First-principles data

formula & space group & case & theory & remark & result \\
\hline
Li2O & Pnma & +1.5% uniaxial strain along [001] & HSE06 hybrid DFT & doubtful & orientationally averaged effective hole mass (harmonic average) 1.443 m₀ \\
BaV3O8 & C2/m, #12 & (001) in-plane biaxial strain of +1% & r2SCAN meta-GGA & - & maximum first-shell V–neighbour separation r_max 1.912 Å; lattice strain Δd/d_0 of the (001) planes -0.753 % \\
KAu2P & I-42d & +1.5% biaxial strain in the (001) plane & HSE06 hybrid DFT & doubtful & theoretical minimum direct energy gap 1.641 eV; orientationally averaged effective hole mass (harmonic average) 0.437 m₀; strain energy 0.683 meV atom⁻¹; average in-plane stress (σ_xx + σ_yy)/2 (tensile > 0) 0.244 GPa \\
FePt2Pd6 & C2/m, #12 & - & r2SCAN meta-GGA & - & E_f -0.1 eV atom⁻¹ \\
Hf6Zn7 & R-3m, #166 & - & MACE-MPA-0 (machine-learned potential) & - & E_f -0.2 eV atom⁻¹ \\
C6Cl4F8N2O6 & P-1, #2 & - & rVV10 & - & E_f -0.8 eV atom⁻¹ \\
PtAg3Cu4 & Pmm2 & +1.5% biaxial strain in the (010) plane & DFT (PBEsol) & - & mean density of states in a window of roughly ±0.2 eV centred on E_F 0.249 states/eV per atom; strain energy 2.567 meV atom⁻¹; average in-plane stress (σ_xx + σ_yy)/2 (tensile > 0) 1.828 GPa \\
U2Cu4P5 & I4/mmm, #139 & - & PET-OMat-S (machine-learned potential) & - & VRH shear modulus G 63.01 GPa; Young's modulus E in the Hill approximation 161.4 GPa; elastic stiffness coefficient c11 216.2 GPa; elastic stiffness coefficient c12 71.68 GPa; elastic stiffness coefficient c13 93.34 GPa; elastic stiffness coefficient c33 162.0 GPa \\
Au5Zn & P-62m, #189 & - & HSE06 hybrid DFT & - & theoretical bandgap 0.0 eV \\
Zn3MgO & Pm-3m, #221 & - & HSEsol+SOC & without LO-TO splitting & ω_max(Γ) 272 cm⁻¹ \\
HfCo5 & Cmmm, #65 & - & HSEsol & - & theoretical bandgap 0.0 eV \\
Hf2ZrSe6 & R-3, #148 & - & DFT-LDA & - & theoretical minimum direct energy gap 1.064 eV \\
TaCo6Cu & P4/mmm, #123 & under uniaxial strain of +3% in the [001] direction & rMS-RPBEl & - & net magnetic moment μ 0.9 μ_B/atom \\
In4Ga3P5Bi2 & R3m & - & PET-MAD-S 1.6 (machine-learned potential) & - & E_f 0.0 eV atom⁻¹ \\
MgZr3N4 & Pm-3m, #221 & - & HSE06 hybrid DFT & - & E_f -1.7 eV atom⁻¹ \\
Co2RuAl4 & R3m & - & r2SCAN meta-GGA & - & E_f -0.1 eV atom⁻¹ \\
Pb3Cd2Se5 & R-3m, #166 & under uniaxial strain of -1% in the [11-20] direction & HSE06 hybrid DFT & - & mean atomic volume 27 Å3/atom \\
Y3Rh2Au & P4/mmm, #123 & - & HSE06 hybrid DFT & - & mean atomic volume 21 Å3/atom \\
BaPtZn3 & Pm-3m, #221 & - & DFT (PBEsol) & - & E_f -0.4 eV atom⁻¹ \\
TiPt2Al & Fm-3m & - & DFT (PBEsol) & - & mean atomic volume 15 Å3/atom \\
C3H5Cl5NNb & Pna21 & - & rVV10 & - & theoretical minimum direct energy gap 2.364 eV \\
MnO & Cm & at 8 GPa & PBEsol+SOC & - & net magnetic moment μ 0.0 μ_B/atom \\
CdSiAs2 & Ama2, #40 & - & DFT (PBEsol) & - & mean density of states in a window of roughly ±0.4 eV centred on E_F 0.185 states/eV per atom \\
Ag7Al & I4/mmm, #139 & - & PET-OMAD-S (machine-learned potential) & - & lowest optical-branch frequency at the BZ center (negative for an imaginary mode) 79.46 cm⁻¹ \\